Y10Ga3Bi3 (P-62m, #189), lutetium at the yttrium position (LuY) (next to 3 Bi, 2 Ga and 10 Y), 1 in 20
functional: r²SCAN
near-Fermi-level density of states (DOS, window half-width ≈ 0.4 eV): 0.622 states/eV per atom

Sc2InF7 (Cmmm), neutral F vacancy (site 1 of 3), 30-atom cell
functional: HSE
calculated widest DOS gap near the Fermi level EF: 3.244 eV
calculated HOMO-LUMO energy gap ΔEHL: 1.135 eV
total magnetic moment per cell: 1 μB
maximum atom-resolved spin moment: 0.127 μB

CaGa2As2O7 (R32, #155)
functional: r²SCAN
cell length a: 5.174 angstrom
unit-cell parameter c: 23.59 angstrom

Ba2Au3Ge (Pmm2, #25)
functional: GGA-PBEsol
ΔEf: -0.7 eV atom⁻¹

D011 NiAl3 (001) surface, 9.6 Å film
functional: r²SCAN
E_vac − EF: 4.1 eV

ordered LiIn0.5Ga0.5S2 (I-4, #82), tin at the indium position (SnIn), 1 in 4
functional: r²SCAN
energy of substitution: 1.8 eV

YAu4Zn3 (R-3m, #166)
functional: GGA-PBEsol
V/N: 18 Å³ per atom

Al3PO7 (R3m, #160), neutral oxygen monovacancy (VO) (2-fold site), 33-atom cell, from the pure elements
functional: MS-B86bl
E_f: 4.4 eV

RbAuS2 (P4/mbm, #127)
functional: HSE
calculated E_gap: 2.2 eV

ZrNbCN (P4mm, #99)
functional: SevenNet-l3i5 (machine-learned potential)
elastic stiffness c44: 102.0 GPa
isotropic Poisson ratio (VRH): 0.275

AuCuSeS3 (P21/m), (001) surface, 22.9 Å film
functional: r²SCAN
E_vac − E_CBM: 4.7 eV

Hf3Cu4Si2 (10-10) surface (P-62m, #189), 10.8 Å film
functional: HSE
E_vac − EF: 3.4 eV

FeNi3B2 (C2, #5), neutral iron antisite on the nickel site (FeNi) (next to 4 B, 1 Fe and 10 Ni), 36-atom cell, from the pure elements
functional: r²SCAN
remark: doubtful: it includes the strain energy of another functional's geometry
E_f: 0.4 eV

La3Rh2In3 (10-10) surface (P-62m, #189), 19.8 Å film
functional: HSE
near-Fermi-level density of states (DOS, window half-width ≈ 0.2 eV): 0.527 states/eV per atom

ordered W0.5Mo0.5S1.5Se0.5 (Pmc2_1, #26), freestanding sheet, 2 layers
functional: rVV10
remark: doubtful
E_vac − E_CBM: 4.8 eV

hexagonal TaSi2 (11-20) surface, 7.9 Å film
functional: r2SCAN+SOC
E_vac − EF: 4.3 eV
measured: TaSi2 (P6222): work function = 4.71 eV (298 K)

elpasolite-type K2LiFeF6 (Fm-3m), neutral F interstitial, 30-atom cell, from the pure elements
functional: LDA
remark: doubtful: it includes the strain energy of another functional's geometry
E_f: -0.1 eV

BaZnTiSe4 (100) surface (P4/nbm, #125), 12.2 Å film
functional: HSEsol+SOC
calculated E_gap: 2.6 eV

Sr3Au2In7 (100) surface (C2/m, #12), 5.0 Å film
functional: r²SCAN
E_vac − EF: 3.5 eV

TaCoNi (100) surface (I4mm, #107), 7.8 Å film
functional: LDA
remark: doubtful: it includes the strain energy of another functional's geometry
surface energy γ: 3.1 J m⁻²

Sc2Ni6Si, (100) thin film, about 8 Å thick (on the ordered crystal's own axes), with Pt for the outermost Ni
functional: r²SCAN
near-Fermi-level density of states (DOS, window half-width ≈ 0.2 eV): 0.596 states/eV per atom

Ti8C5 (R-3m, #166), rhodium at the titanium position (RhTi) (3-fold site), 1 in 16
functional: MACE-MPA-0 (machine-learned potential)
energy of substitution: 0.8 eV

Sr2Au5Al5 (Pmmm), Pd substituting for Au (next to 6 Al), 1 in 10
functional: WC
near-Fermi-level density of states (DOS, window half-width ≈ 0.4 eV): 0.397 states/eV per atom

RbSrSb (P4/nmm), (100) surface, 5.6 Å film
functional: HSEsol
calculated lowest direct bandgap: 1.279 eV

AuZn5 (100) surface (P2_1/m, #11), 7.7 Å film
functional: HSE
remark: doubtful: it includes the strain energy of another functional's geometry
surface energy γ: 1.0 J m⁻²

ordered Mg0.125Hg0.125Cd0.75S0.5Se0.5 (Pm, #6)
functional: HSE
V/N: 27 Å³ per atom

Fr2ScAgCl6 (110) surface (Fm-3m, #225), 11.0 Å film
functional: HSE
surface energy γ: 0.2 J m⁻²

KCu3Se2 (C2/m, #12)
functional: mBEEF
calculated widest DOS gap near the Fermi level EF: 0.495 eV
calculated HOMO-LUMO energy gap ΔEHL: 0.495 eV

Mg2NiCu (Fm-3m, #225)
functional: optPBE-vdW
elastic stiffness c44: 61.66 GPa
isotropic Poisson ratio (VRH): 0.305

NbMo, (110) thin film, about 9 Å thick
functional: HSE
calculated E_gap: 0.0 eV

ordered Mg0.25Zn0.75Se0.75Te0.25 (11-20) surface (P3m1, #156), 4.1 Å film
functional: HSE
calculated lowest direct bandgap: 3.685 eV

ordered LiBa0.5Sr0.5Sb (11-20) surface (P-3m1, #164), 12.1 Å film
functional: HSE
calculated E_gap: 1.5 eV